the reaction SiH4* + I* → SiH3* + HI* on Mo(321) precovered with 6.3 I per nm² (1.11 nm² cell) was studied in RPBE//rev-vdW-DF2 (remark: not checked against measurements; an adsorbed state may be short-lived; it may split as it lands), where its reaction energy (each species adsorbed separately) equals 0.81 eV. adsorbed SiH$_{2}$I$_{2}$ on iPr-amd-precovered (1.3 nm⁻²) Ni/Si-terminated NiSi(111) (1.54 nm² cell, iPr-amd: N,N'-diisopropylacetamidinate) was studied in rev-vdW-DF2 (remark: this method missed its lab check on clean surfaces; an adsorbed state may be short-lived), where its adsorption energy (negative if bound) equals -0.63 eV. A technetium atom occupying a tin lattice site in rutile tin(IV) oxide (charge 0, spin 3/2, about D2h symmetry, nucleus: Sn with 6 O at 2.06 to 2.07 Å, 3.71 Å from the atom with the most spin, mean of 4 alike, the lower in isotropic coupling's size of 2 such) was studied in DD-PBE0 on HSE06 geometries, where its net spin on the atom (in its Voronoi cell) equals 0.003 electrons. Within RPBE on rescaled r2SCAN geometries, an added carbon atom in amorphous Ti$_{35}$Si$_{22}$N$_{43}$ (one amorphous cell, bottleneck saddle of the minimum-barrier percolation path, Si 1.79 Å, Si 1.94 Å, Ti 1.94 Å nearby, zero-point energy excluded) (remark: not checked against measurements; for H in metallic glasses such barriers are mostly above the measured ones; a learned potential made the glass) is found to have an activation energy of permeation (per atom, from diamond) of 1.87 eV. Within LAK on r2SCAN geometries, an O atom (bonded to 4 Zn; 2.87 Å from the defect) at interstitial H (charge -1; as a hydroxyl; nearest metals Zn at 2.5 Å, Zn at 2.6 Å, Ga at 2.7 Å, Zn at 2.7 Å and Ga at 2.7 Å) in amorphous Ga-Zn-O with Ga:Zn = 1:2 (remark: such values missed their lab check; a learned potential made the glass; metals trap two of the electrons, and in HSE06 such forms are almost never as stable as charge +1; includes a lasting rearrangement of the glass) is found to have a quadrupole coupling C_Q of ¹⁷O of -1.84 MHz. A defect pair of hydrogen in an interstitial position and an yttrium atom occupying a zirconium lattice site in hafnium zirconate (HfZrO$_{4}$) in Pc, No. 7 (spin state with total moment 1 μB for defect charge -1 and 0 μB for defect charge -2, metastable form of the defect at charge -1) was studied in HSE06 (remark: one charge is never the lowest (negative U); such values missed their lab check), where its relaxation energy (charge -1, from the geometry of charge -2) equals 1.78 eV, its Huang Rhys factor (charge -1, from the geometry of charge -2) equals 70, its effective phonon energy (charge -1, along the -1/-2 configuration coordinate) equals 23 meV, its relaxation energy (charge -2, from the geometry of charge -1) equals 2.55 eV, its Huang Rhys factor (charge -2, from the geometry of charge -1) equals 74 and its effective phonon energy (charge -2, along the -1/-2 configuration coordinate) equals 32 meV. Within r2SCAN, a gold atom occupying a zirconium lattice site in baddeleyite (zirconium oxide) (charge -3, atom: O with 3 Zr at 2.05 to 2.16 Å, 2.4 Å from the defect) is found to have a Bader charge of O (ground state) of -1.31 e and a change in the Bader charge of O (from the perfect crystal) of 0.05 e. migration of atomic sulfur out toward the stepped (211) face of iridium (1.4 S nm⁻², initial state: lowest-energy site 2.15–4.3 Å deep, final state: lowest-energy site ≤ 2.15 Å deep) was studied in r2SCAN+rVV10 on rescaled rev-vdW-DF2 geometries (remark: not checked against measurements; metastable, as a structure with a displaced host atom lies over 1 eV lower; the saddle leads to a state with a displaced host atom; not the effective barrier, as the route passes a lower minimum that would trap the atom), where its energy of the saddle point relative to the starting site (without zero-point energy) equals 0.13 eV. Within LAK on r2SCAN geometries, an O atom (bonded to 1 In, 1 Ga and 1 Zn at 1.87 to 2.07 Å) in amorphous In-Ga-Zn-O (In:Ga:Zn = 1:4:1) (quenched, defect-free, sample ID 6) (remark: such values missed their lab check; a learned potential made the glass) is found to have a quadrupole coupling C_Q of ¹⁷O of 3.40 MHz. An In atom (bonded to 6 O at 2.09 to 2.40 Å) in amorphous In-Ga-Zn-O (In:Ga:Zn = 3:2:1) (quenched, defect-free, sample ID 5) was studied in r2SCAN with semicore states (remark: such values missed their lab check, which had only other elements; a learned potential made the glass), where its quadrupole coupling C_Q of ¹¹⁵In equals -182 MHz. Within r2SCAN, CuZn in Pm$\bar{3}$m, No. 221 (pure shear stress on the (110) plane in the [1$\bar{1}$1] direction) is found to have a strain normal to the plane (at 1.4% shear strain) of 0.0 %, a strain normal to the plane (at 3.5% shear strain) of 0.2 %, a strain normal to the plane (at 4.4% shear strain) of 0.4 %, a strain normal to the plane (at 5.2% shear strain) of 0.5 %, a strain normal to the plane (at 5.7% shear strain) of 0.6 % and a strain normal to the plane (at 6.1% shear strain) of 0.7 %. Within rev-vdW-DF2, H(ads) on Ru(10$\bar{1}$5) predosed with Si to 17.7 atoms per nm² (slab cell with a surface area of 1.35 nm²) (remark: the surface itself rearranges; the layer rearranges into a lower form than its reference; the layer is metastable) is found to have a shortest bond from adsorbate H to surface Si of 1.50 Å. An O atom (bonded to 2 In and 2 Zn; 2.72 Å from the defect) at interstitial H (charge -1; as H on metal; nearest metals Zn at 1.5 Å, Zn at 1.8 Å, Zn at 1.9 Å, Zn at 2.9 Å and Zn at 3.4 Å) in amorphous In-Ga-Zn-O (In:Ga:Zn = 2:1:3) was studied in HSE06 on r2SCAN geometries (remark: such values missed their lab check; a learned potential made the glass; usually not the lowest form at this charge; includes a lasting rearrangement of the glass), where its quadrupole coupling C_Q of ¹⁷O equals -1.99 MHz. A defect pair of an oxygen vacancy and a titanium atom occupying a magnesium lattice site in rock-salt magnesium monoxide (charge +1, spin 1/2, about C2v symmetry, nucleus: Ti with 5 O at 2.01 to 2.13 Å, part of the defect and with the most spin) was studied in PBEsol on HSE06 geometries (remark: not checked against measurements), where its quadrupole coupling eQVzz/h of ⁴⁷Ti equals 16.9 MHz. A Ga atom (bonded to 4 O; 3.74 Å from the defect) at an O vacancy (charge +2; the missing O was bonded to 3 Ga; nearest metals Ga at 1.6 Å, Ga at 2.5 Å, Ga at 2.7 Å, Ga at 3.2 Å and Ga at 3.3 Å) in glassy Ga$_{2}$O$_{3}$ was studied in HSE06 on r2SCAN geometries (remark: such values missed their lab check; a learned potential made the glass), where its quadrupole coupling C_Q of ⁷¹Ga equals -11.3 MHz. the surface reaction CHOH* → CH* + OH* on tetragonal MoSi$_{2}$(110) (Mo/Si termination) was studied in harmonic transition-state theory on RPBE//rev-vdW-DF2, where its log10 of the forward rate constant in s⁻¹ (200 °C) equals 12.4, its log10 of the forward rate constant in s⁻¹ (300 °C) equals 12.5, its log10 of the forward rate constant in s⁻¹ (400 °C) equals 12.7 and its log10 of the backward rate constant in s⁻¹ (300 °C, per site at unit coverages) equals -4.1.